Computed values

Task: estimate the r2SCAN+D3(BJ) result for a two-dimensional (2D) nanosheet of ordered InSe0.5S0.5 (P3m1) (4L) (remark: doubtful).
Answer: electron affinity 4.55 eV

Task: estimate the PBE+D3(BJ) result for a sheet of α-PtO2 (P-3m1) (1 layer).
Answer: energy of formation -0.34 eV/atom